Computed values

Within HSE06, the (112̄0) rhombohedral ordered GeS₀.₅Te₀.₅ surface [R3m] (6.0 Å film) is found to have a calculated band gap of 0.86 eV. L12 VCo₃ was studied in GAM, where its density of states within about 0.4 eV of the Fermi level equals 1.208 states/eV per atom. The (110) surface of TaSe4 [P4/mcc] (8.3 Å film) was studied in GAM, where its work function equals 3.86 eV. Within LDA, trigonal Ca₂CdO₃ [P3̄m1] (remark: doubtful: it includes the strain energy of another functional's geometry) is found to have a formation energy of -2.76 eV/atom. Within HSE06, InGa5Al2N8 [C222] is found to have a calculated widest gap near the Fermi level of 3.043 eV and a calculated gap between filled and empty levels of 3.043 eV. Within r2SCAN+SOC, the (101̄0) hexagonal Ca₂RhZn₃ surface [P6₃/mmc] (9.2 Å film) is found to have a density of states within about 0.2 eV of the Fermi level of 0.514 states/eV per atom. hexagonal MgCdZnSe₃ [P6₃mc] was studied in r2SCAN, where its formation energy equals -1.00 eV/atom. P substituting for Se (site 2 of 3) in Re2SSe3 [P-1] (1 in 18) was studied in r2SCAN+D3(BJ), where its substitution energy equals 1.19 eV. Within HSE06, the point defect Ga_Ge in monoclinic PdGeS₃ [C2/m] (1 in 6) is found to have a calculated widest gap near the Fermi level of 1.954 eV and a calculated gap between filled and empty levels of 0.000 eV. the (010) monoclinic Zr₃Ru₂Si₄ surface [C2/m] (8.0 Å film) was studied in mBEEF, where its work function equals 4.36 eV. The point defect In_Ge in monoclinic Li₂ZnGeS₄ [Pc] (1 in 4) was studied in PET-OMat-S+D3(BJ) (machine-learned potential), where its substitution energy equals 0.67 eV. The point defect V_Sn⁰ (next to 2 S and 4 Se) in monoclinic HfSn₃S₆Se₂ [Pm] (24-atom cell, from the pure elements) was studied in rev-vdW-DF2 (remark: doubtful), where its formation energy equals 3.20 eV.